bilayer CdCl(OH) by r2SCAN+rVV10 -> in-plane interlayer spring constant per unit area (k∥) 12.3 GPa/nm, interlayer gap between outermost atomic planes 1.96 Å